First-principles data

Crystal & Symmetry & Functional & 46 component of the elastic stiffness tensor in Voigt notation [GPa] \\
\hline
Sn2GeS4 & P21/c, no. 14 & r²SCAN+rVV10 & 2.7 \\